First-principles data

orthorhombic WMo [No. 35], +2% biaxial strain parallel to (001) by WC → density of states N(E) averaged over approximately E_F ± 0.2 eV 0.575 states/eV per atom, strain energy 18.34 meV per atom, mean biaxial stress (tension positive) 8.934 GPa
hexagonal LaNiAs [No. 194] by PBEsol → density of states N(E) averaged over approximately E_F ± 0.2 eV 0.429 states/eV per atom